First-principles data

When a surface Al atom (bonded to F and 3 N; 1.7 Å below the adsorbate-free surface's top heavy atom; one of 3 alike) beside intact adsorbed aniline on AlN(0001), with three F for every four top Al atoms (coverage 1.00 per nm²) is calculated with r²SCAN ΔSCF on r²SCAN+rVV10 geometries (remark: its lab check passed, but had no case like this; the slab has an unscreened polarization field; the slab's own field lowers the top's lines by roughly 0.55 eV against the substrate's; a bond of the surface opens), the aluminum 2p3/2 core-electron binding energy shift (ΔCEBE) from the same level in the substrate is -0.33 eV and the Al 2p3/2 initial-state shift vs. the substrate line is -0.74 eV.

When a surface Al atom (bonded to 5 O, and to N of the adsorbate; 1.6 Å below the adsorbate-free surface's top heavy atom) beside intact adsorbed aniline on α-Al2O3(1-102) after hydroxylation, with 4.1 OH/nm² in terminal and 4.1 OH/nm² in bridging positions (adsorption density 0.82 nm⁻²) is calculated with HSE06 ΔSCF on r²SCAN+rVV10 geometries, the aluminum 2p3/2 core-electron binding energy shift (ΔCEBE) from the same level in the substrate is 0.05 eV.